Computed values

1. orthorhombic K2CuBr2Cl2 (Cmmm, orthorhombic): r2SCAN+rVV10 volumetric mass density 2.94 g/cm^3, energy relative to competing phases 17 meV per atom, atomisation energy per atom 3.13 eV per atom
2. LaCeIr4P4 (P4mm): DFT (r2SCAN) volumetric mass density 11.61 g/cm^3, atomisation energy per atom 6.14 eV per atom, density of states at the Fermi level 0.43 per eV per atom
3. tetragonal ZnNi2F6 (P42/mnm, tetragonal): DFT (r2SCAN) volumetric mass density 4.89 g/cm^3, energy relative to competing phases 2 meV per atom, atomisation energy per atom 4.15 eV per atom
4. tetragonal LiCoCrF6 (P42nm, tetragonal): DFT (r2SCAN) volumetric mass density 3.97 g/cm^3, energy relative to competing phases -16 meV per atom, atomisation energy per atom 4.53 eV per atom
5. tetragonal Mn6Au2Sn (P4/nmm, tetragonal): DFT (r2SCAN) volumetric mass density 9.61 g/cm^3, atomisation energy per atom 3.50 eV per atom, density of states at the Fermi level 0.30 per eV per atom
6. Ca2Au2O5 (P42/m): DFT (PBE) volumetric mass density 7.11 g/cm^3, atomisation energy per atom 4.27 eV per atom
7. tetragonal Ni6Cd2CN (P4/mmm, tetragonal): DFT (r2SCAN) volumetric mass density 8.98 g/cm^3, energy relative to competing phases 6 meV per atom, atomisation energy per atom 4.29 eV per atom, density of states at the Fermi level 0.53 per eV per atom
8. EuPO4 (I41/amd): DFT (r2SCAN) volumetric mass density 5.40 g/cm^3, atomisation energy per atom 5.79 eV per atom